Calculated properties

Q: What does transition-state theory on HSE06-D3(BJ)//r2SCAN+rVV10 with a CCSD(T) cluster correction give for the reaction O-H* + GeCl4 + H2O → O-GeCl3* + HCl + H2O (first ligand exchange) on hydroxylated α-cristobalite SiO2(101) (single silanols, 4.9 OH/nm²) (simulation cell of area 1.63 nm²) (remark: r2SCAN+rVV10 missed its lab check on barriers; a higher saddle may lie on the way; a lower path may exist; the products lie above the transition state)?
A: The log10 of the rate constant of crossing the barrier in s⁻¹ (from the adsorbed state, 100 °C) is 0.1, the log10 of the rate constant of crossing the barrier in s⁻¹ (from the adsorbed state, 200 °C) is 2.5, the log10 of the rate constant of crossing the barrier in s⁻¹ (from the adsorbed state, 300 °C) is 4.0 and the log10 of the rate constant of crossing the barrier in s⁻¹ (from the adsorbed state, 400 °C) is 5.1.